Simulation summary

| Compound | System | Theory | Remark | Result |
|---|---|---|---|---|
| wurtzite-structure GaN with an overall cation-site Sc fraction of 41.7% and the dopants placed only in every other basal plane | Ga$_{28}$Sc$_{20}$N$_{48}$ supercell, zero stress | r²SCAN | the same calculation in HSE06 missed its lab check | calculated band gap (counting any defect levels) 2.71 eV |
| tetragonal (P42/nmc) Hf0.5Zr0.5O2 with Sc on 12.5% of the cation sites and Ta on 12.5% of the cation sites | stress-free, one quasi-random Hf12Zr12Sc4Ta4O64 cell | LDA | not checked against measurements | calculated band gap (counting any defect levels) 3.85 eV |
| a parallel bilayer of GaSe-type AlS on H-MoTe2 in AbA BccB stacking | sites lettered from the bottom, anions in capitals, strained to a common lattice | HSE06 on r2SCAN+rVV10 geometries | not checked against measurements | calculated band gap 1.20 eV |
| polar o-Hf$_{0.5}$Zr$_{0.5}$O$_2$ with 6.25% of the cations replaced by Ce | (001)-oriented film at -3% epitaxial strain, biaxial, one Hf$_{15}$Zr$_{15}$Ce$_2$O$_{64}$ special quasirandom structure, uniform switching through the Pbcm phase, oxygen ions passing through the cation planes | HSE06 on r2SCAN+rVV10 geometries | - | calculated band gap (at the transition state) 3.98 eV |
| La-doped wurtzite GaN with La on 4.17% of cation sites | zero stress, single Ga$_{46}$La$_2$N$_{48}$ SQS, lowest-energy unconstrained switching path found, 48 f.u. reversed | HSE06 on r2SCAN+rVV10 geometries | - | calculated band gap (at the transition state) 2.94 eV |
| gadolinium- and scandium-doped Pca2_1 HfO$_2$ with the two dopants on 6.25% and 6.25% of the cation sites respectively and 3.12% of the O sites vacant for charge compensation | relaxed lattice parameters and positions (zero stress), one Hf$_{28}$Gd$_2$Sc$_2$O$_{62}$ SQS, no configurational averaging | HSE06 | not checked against measurements; 4f levels left out | calculated band gap (counting any defect levels) 5.21 eV |
| tetragonal (P42/nmc) Hf0.5Zr0.5O2 with N on 3.12% of the anion sites and compensating vacancies on 1.56% of the O sites | clamped to the polar phase's (001) plane at 0% biaxial strain, in its own lowest orientation, one quasi-random Hf16Zr16O61N2 cell | GGA-PBEsol | not checked against measurements; the tetragonal cell is distorted, and is tetragonal only on average | calculated band gap (counting any defect levels) 3.70 eV |
| tetragonal (P42/nmc) phase of ZrO$_2$ doped with Al on 6.25% of cation sites, with 1.56% of the O sites vacant for charge compensation | in-plane cell vectors of the polar phase's (111) plane scaled by 0% biaxial strain, own orientation of lowest energy, one special quasi-random Zr$_{30}$Al$_2$O$_{63}$ cell | r2SCAN+rVV10 | not checked against measurements | calculated band gap (counting any defect levels) 4.27 eV |